DFT results

| Compound | Space group | System | Method | Remark | Result |
|---|---|---|---|---|---|
| Al4Pd3Mn | #123 | - | DFT (r2SCAN) | doubtful | GH 56.65 GPa; Hill-averaged Young's modulus 150.0 GPa; single-crystal elastic constant C11 184.7 GPa; single-crystal elastic constant C12 109.8 GPa; single-crystal elastic constant C13 130.1 GPa; single-crystal elastic constant C33 166.5 GPa |
| CaSc2In3 | P4/mmm | - | DFT (r2SCAN) | - | a 3.642 angstrom; unit cell dimension c 10.94 angstrom; volumetric mass density 5.431 g cm⁻³; average distance from each atom to its closest neighbor 3.118 angstrom; shortest interatomic distance 3.078 angstrom |
| Ge3Si2C | #156 | - | DFT (r2SCAN) | doubtful: the average over energy may be far from the value at the Fermi level itself, and can even change the other way | average DOS within approximately ±0.4 eV of the Fermi level 0.108 states/eV per atom |
| HfCu4Zn | F-43m | - | hybrid DFT (HSE06) | - | average DOS within approximately ±0.4 eV of the Fermi level 0.204 states/eV per atom |
| AlMnF5 | #63 | gallium substitutional on aluminum, 1/6 substitution | DFT (PBEsol) | - | net spin magnetic moment per cell 30 μ_B; maximum local spin moment 4.272 μ_B |
| AgCuGe2P2S2 | #6 | - | SCAN+rVV10 | doubtful: it includes the strain energy of another functional's geometry | mixing energy relative to CuGePS and AgGePS in the R3m structure 18.50 meV per atom |
| Sc5Co2Ag | Fmmm | neutral Ag vacancy, 32-atom cell | HSE12s | - | average DOS within approximately ±0.4 eV of the Fermi level 0.775 states/eV per atom |
| PdAsS | #198 | (0 0 1) face, 8.9 Å thick | DFT (PBEsol) | - | workfunction 5.06 eV |
| MoSrF6 | #5 | - | DFT (r2SCAN) | - | maximum local spin moment 1.714 μ_B; median ħω of optical transitions 10.98 eV |
| defect stannite zinc selenogallate | - | germanium substitutional on gallium, 1/10 substitution | hybrid DFT (HSE06) | doubtful: it includes the strain energy of another functional's geometry | ΔE_sub 2.02 eV |
| Sr2SnTiO6 | Fm-3m | - | DFT (PBEsol) | - | heat of formation -2.80 eV atom⁻¹ |
| Al2VTi4C3 | #166 | boron substitutional on carbon (next to 3 Ti and 3 V), 1/12 substitution | DFT (PBEsol) | - | ΔE_sub 0.99 eV |
| AlY3N | #221 | lead substitutional on aluminum, 1/7 substitution | optPBE-vdW | - | average DOS within approximately ±0.4 eV of the Fermi level 0.421 states/eV per atom |
| ordered CdS0.25Te0.75 | #31 | arsenic substitutional on tellurium (site 2 of 2), 8.33% As doping | hybrid DFT (HSE06) | - | theoretical widest band gap in the vicinity of the Fermi level 1.437 eV; theoretical highest occupied to lowest unoccupied eigenvalue gap 0.000 eV |
| VCrTlI6 | #149 | - | DFT (LDA) | - | maximum local spin moment 3.209 μ_B |
| Zr4AsN2S | #187 | (11-20) face, 8.4 Å thick | DFT (PBEsol) | - | surface energy σ 1.92 J/m2 |
| platinum monoboride | #139 | (1 0 0) face, 7.6 Å thick | DFT (LDA) | doubtful: it includes the strain energy of another functional's geometry | surface energy σ 2.48 J/m2 |
| GaAl4Pt | #123 | - | r²SCAN+SOC | - | average DOS within approximately ±0.4 eV of the Fermi level 0.242 states/eV per atom |
| ordered Mg0.5Cd0.5O | #59 | (1 0 0) face, 9.4 Å thick | r²SCAN+rVV10 | - | ionisation energy 4.77 eV |
| Sn2Pd9Pt | #123 | lead substitutional on tin, 1/8 substitution | hybrid DFT (HSE06) | doubtful: it includes the strain energy of another functional's geometry | ΔE_sub 0.90 eV |
| CaCoNiSi2 | I-4m2 | - | PET-OMat-S (machine-learned potential) | - | softest optical mode frequency at q = 0 (negative if unstable) 186.5 cm⁻¹ |
| vacancy-ordered double perovskite rubidium chloroplatinate | #225 | cesium substitutional on rubidium, 1/8 substitution | GW (G0W0@r²SCAN) | - | theoretical widest band gap in the vicinity of the Fermi level 4.419 eV; theoretical highest occupied to lowest unoccupied eigenvalue gap 4.419 eV |
| ZnSr | #62 | neutral carbon at an interstitial site, 32-atom supercell | vdW-DF3-opt2 | - | average DOS within approximately ±0.4 eV of the Fermi level 0.816 states/eV per atom |
| VSiSb | P4/nmm | neutral N interstitial, 24-atom cell, from the pure elements | DFT (r2SCAN) | - | energy of formation 1.89 eV |